Simulation summary

DFT-r2SCAN run on Mn3FeO8H (space group Cm, #8) finished: formation energy = -1.79 eV per atom
r2SCAN+U run on MnTl2NaF6 (space group I4/mmm, #139) finished: formation energy = -2.55 eV per atom
DFT-r2SCAN run on SnTh3Ge (space group Cmmm, #65) finished: formation energy = -0.67 eV per atom
DFT-PBE run on gray As (space group R-3m) finished: formation energy = 0.00 eV per atom; vs measured: As (yellow): formation enthalpy = 14.6 kJ/mol (298 K)